DFT results

Mn diffusion along the Σ5 (310)[001] symmetric tilt grain boundary in fcc Ir by r2SCAN (remark: this method missed its lab check) → E(substitutional Mn) − E(most stable Mn state there) 0.00 eV, relative energy of the Mn interstitial or interstitialcy, referenced to the most stable Mn state there 1.12 eV